| compound | symmetry | system | theory | result | experiment |
|---|---|---|---|---|---|
| Cu₃AuO₂ | #214 | temperature: 600, bands: hse06, carriers: electrons, doping: 19 | strained cells' stresses (r2SCAN+U) | P-wave modulus (AMSET input) 125 GPa | - |
| BaHgGeTe4 | Ama2 | - | r²SCAN | modulus of rigidity 11 GPa; E 29 GPa | - |
| cubic ZnTe | - | - | r2SCAN+rVV10 | a-axis lattice thermal conductivity at 300 K (r2SCAN, phonon BTE) 20.38 W/mK; lattice thermal conductivity along the b axis at 300 K (BTE, r2SCAN) 20.38 W/mK; r2SCAN BTE lattice thermal conductivity along c at 300 K 20.38 W/mK; mean free path above which phonons carry half of the heat at 300 K (Boltzmann transport, r²SCAN) 454.7 nm; average LTC at 300 K excluding isotope scattering, from r2SCAN Boltzmann transport calculations 21.30 W/mK; four-phonon contribution to the total scattering rate of heat-carrying phonons at 300 K (BTE, r2SCAN) 27.0 % | thermal conductivity = 0.18 W/(cm K) (cubic, 300 K), thermal conductivity = 0.18 W/(cm K), or 18 W/(m K) (300 K, lattice part) |
| CoPd₂ | #71 | - | r²SCAN | formation energy 0.01 eV per atom | - |